DFT results

Task: estimate the HSE result for the F_O-V_Y associate in C-type yttrium oxide (charge -1, spin 1/2, on the Y site with 6 O at a mean 2.28 Å, about C1 symmetry, nucleus: Y with 6 O at 2.11 to 2.40 Å, 2.4 Å from the atom with the most spin) (remark: this charge is never the stable one; the isotropic part lacks core polarization).
Answer: isotropic part of the ⁸⁹Y hyperfine tensor 5.27 MHz and axial component b of the ⁸⁹Y hyperfine tensor (where A∥ = a + 2b) -0.68 MHz